ωB97X-D3(BJ) predicts that gaseous GeMe3Cl (name: chlorotrimethylgermane) has a r(Ge-C) (center to ligand) of 1.940 angstrom, a Ge–Cl interatomic distance of 2.178 angstrom, an angle subtended at Ge by two C atoms of 113 ° and an angle between the Ge–C and Ge–Cl bonds of 106 °.

ωB97X-D3(BJ) predicts that gaseous GeMe⁺ (singlet, cation of: methylgermanium) has a Ge–C interatomic distance of 1.905 angstrom.

ωB97X-D3(BJ) gives gaseous Ge(iPr)Cl3⁺ (doublet, cation of: trichloro(isopropyl)germane) a r(Ge-C) (center to ligand) of 2.250 angstrom, a r(Ge-Cl) (center to ligand) of 2.079 angstrom, an angle between the Ge–C and Ge–Cl bonds of 103 °, a smallest angle subtended at germanium by two bonded chlorine atoms of 114 ° and a maximum Cl-Ge-Cl angle of 116 °.

ωB97X-D3(BJ) gives gaseous GeMe2(NH2)⁺ (singlet, cation of: amidodimethylgermanium) a r(Ge-C) (center to ligand) of 1.909 angstrom, a Ge–N interatomic distance of 1.746 angstrom, an angle subtended at Ge by two C atoms of 126 ° and an angle between the Ge–C and Ge–N bonds of 117 °.